First-principles data

formula, symmetry, case, theory, result, experimental value
cubic SrTiO3, Pm-3m, at 3 GPa, r²SCAN, theoretical energy band gap 2.27 eV, "SrTiO3 (cubic perovskite, Pm-3m) at ambient pressure: band gap = 3.25 eV"
ordered In0.5Ga0.5Te, #186, -, PET-OMat-S+D3(BJ) (machine-learned potential), volume per atom 32.5 Å³/atom, -
InGaSeTe, P-6m2, -, PET-OMat-S+D3(BJ) (machine-learned potential), volume per atom 29.7 Å³/atom, -
Be5Hf, #191, -, PET-OMAD-S (machine-learned potential), polycrystalline shear modulus in the Voigt-Reuss-Hill approximation 103.7 GPa; Young's modulus (Voigt–Reuss–Hill average) 240.5 GPa; elastic modulus C11 226.2 GPa; elastic modulus C12 85.13 GPa; elastic modulus C13 45.34 GPa; elastic modulus C33 256.7 GPa, -
TiWO5, #107, at 8 GPa, GGA-PBE, length of lattice vector a 5.142 Å; cell parameter along the c axis 8.855 Å; mass density 4.422 g/cm3; mean NN distance 1.833 Å, -
CoFe, Pm-3m, -, GGA-PBE, electronic density of states near the Fermi level (within about 0.2 eV) 0.696 states/eV per atom; mean Fermi speed 3.545 10⁵ m/s; spin polarisation of the electronic states near the Fermi level -58.35 %; polycrystalline shear modulus in the Voigt-Reuss-Hill approximation 93.90 GPa; Young's modulus (Voigt–Reuss–Hill average) 242.2 GPa; elastic modulus C11 266.1 GPa, -
Fe2PtPd3Ni2, Amm2, "+3.6% uniaxial strain along [010], other dimensions held", GGA-PBEsol, total magnetic moment per atom 1.15 Bohr magnetons per atom, -
In2GaSb3, #156, -, PET-OMAD-S (machine-learned potential), softest optical mode frequency at q = 0 (negative if unstable) 33.73 cm-1, -